First-principles data

[DFT-r2SCAN] LuZnSn2 [P4/nmm] (remark: metallic, and in good metals electrons carry most of the heat): κel at 300 K from the Wiedemann–Franz relation = 28 W m⁻¹ K⁻¹, B/G ratio = 2.26, compressional wave velocity = 3.53 km s⁻¹, shear wave velocity = 1.86 km s⁻¹, mean sound velocity vm = 2.08 km s⁻¹, Debye temperature = 220 K, minimum phonon thermal conductivity = 0.51 W m⁻¹ K⁻¹
[DFT-r2SCAN] LaNiIr [Imma] (remark: metallic, and in good metals electrons carry most of the heat): κel at 300 K from the Wiedemann–Franz relation = 18 W m⁻¹ K⁻¹, B/G ratio = 3.50, compressional wave velocity = 4.09 km s⁻¹, shear wave velocity = 1.86 km s⁻¹, mean sound velocity vm = 2.10 km s⁻¹, Debye temperature = 240 K, minimum phonon thermal conductivity = 0.64 W m⁻¹ K⁻¹
[DFT-r2SCAN] CaMg3 [P63/mmc] (remark: metallic, and in good metals electrons carry most of the heat): κel at 300 K from the Wiedemann–Franz relation = 56 W m⁻¹ K⁻¹, B/G ratio = 2.72, compressional wave velocity = 5.18 km s⁻¹, shear wave velocity = 2.57 km s⁻¹, mean sound velocity vm = 2.89 km s⁻¹, Debye temperature = 287 K, minimum phonon thermal conductivity = 0.64 W m⁻¹ K⁻¹
[DFT-r2SCAN] ZrVCu2Ge4 [P4mm] (remark: metallic, and in good metals electrons carry most of the heat): κel at 300 K from the Wiedemann–Franz relation = 22 W m⁻¹ K⁻¹, B/G ratio = 1.60, compressional wave velocity = 5.65 km s⁻¹, shear wave velocity = 3.29 km s⁻¹, mean sound velocity vm = 3.65 km s⁻¹, Debye temperature = 439 K, minimum phonon thermal conductivity = 1.1 W m⁻¹ K⁻¹
[DFT-r2SCAN] ZrTiGe [I4/mmm] (remark: metallic, and in good metals electrons carry most of the heat): κel at 300 K from the Wiedemann–Franz relation = 17 W m⁻¹ K⁻¹, B/G ratio = 1.70, compressional wave velocity = 6.07 km s⁻¹, shear wave velocity = 3.49 km s⁻¹, mean sound velocity vm = 3.87 km s⁻¹, Debye temperature = 438 K, minimum phonon thermal conductivity = 1.0 W m⁻¹ K⁻¹
[DFT-r2SCAN] Sc4SnC2Sb [P-6m2] (remark: metallic, and in good metals electrons carry most of the heat): electronic contribution to the thermal conductivity (WF law, PBEsol, 300 K) = 25 W m⁻¹ K⁻¹, B/G ratio = 1.58, compressional wave velocity = 6.11 km s⁻¹, shear wave velocity = 3.58 km s⁻¹, mean sound velocity vm = 3.97 km s⁻¹, Debye temperature = 450 K, minimum phonon thermal conductivity = 1.1 W m⁻¹ K⁻¹
[DFT-r2SCAN] TaNi2P2 [P-3m1] (remark: metallic, and in good metals electrons carry most of the heat): κel at 300 K from the Wiedemann–Franz relation = 32 W m⁻¹ K⁻¹, B/G ratio = 3.00, compressional wave velocity = 5.72 km s⁻¹, shear wave velocity = 2.75 km s⁻¹, mean sound velocity vm = 3.09 km s⁻¹, Debye temperature = 388 K, minimum phonon thermal conductivity = 1.1 W m⁻¹ K⁻¹
[DFT-r2SCAN] Pd3Te2 [R32] (remark: metallic, and in good metals electrons carry most of the heat): κel at 300 K from the Wiedemann–Franz relation = 40 W m⁻¹ K⁻¹, B/G ratio = 2.62, compressional wave velocity = 3.84 km s⁻¹, shear wave velocity = 1.93 km s⁻¹, mean sound velocity vm = 2.16 km s⁻¹, Debye temperature = 232 K, minimum phonon thermal conductivity = 0.55 W m⁻¹ K⁻¹
[DFT-r2SCAN] ZrTi2N [Cmmm] (remark: metallic, and in good metals electrons carry most of the heat): κel at 300 K from the Wiedemann–Franz relation = 36 W m⁻¹ K⁻¹, B/G ratio = 1.54, compressional wave velocity = 7.08 km s⁻¹, shear wave velocity = 4.18 km s⁻¹, mean sound velocity vm = 4.63 km s⁻¹, Debye temperature = 557 K, minimum phonon thermal conductivity = 1.4 W m⁻¹ K⁻¹
[DFT-r2SCAN] Pt5AgP [P4/mmm] (remark: metallic, and in good metals electrons carry most of the heat): electronic contribution to the thermal conductivity (WF law, PBEsol with SOC, 300 K) = 27 W m⁻¹ K⁻¹, B/G ratio = 3.88, compressional wave velocity = 4.18 km s⁻¹, shear wave velocity = 1.83 km s⁻¹, mean sound velocity vm = 2.07 km s⁻¹, Debye temperature = 247 K, minimum phonon thermal conductivity = 0.70 W m⁻¹ K⁻¹
[DFT-r2SCAN] Y2HfN3 [Immm] (remark: metallic, and in good metals electrons carry most of the heat): κel at 300 K from the Wiedemann–Franz relation = 46 W m⁻¹ K⁻¹, B/G ratio = 1.34, compressional wave velocity = 7.02 km s⁻¹, shear wave velocity = 4.29 km s⁻¹, mean sound velocity vm = 4.74 km s⁻¹, Debye temperature = 594 K, minimum phonon thermal conductivity = 1.5 W m⁻¹ K⁻¹
[DFT-r2SCAN] HfTiInAl [P4mm] (remark: metallic, and in good metals electrons carry most of the heat): κel at 300 K from the Wiedemann–Franz relation = 35 W m⁻¹ K⁻¹, B/G ratio = 1.72, compressional wave velocity = 4.88 km s⁻¹, shear wave velocity = 2.79 km s⁻¹, mean sound velocity vm = 3.10 km s⁻¹, Debye temperature = 347 K, minimum phonon thermal conductivity = 0.82 W m⁻¹ K⁻¹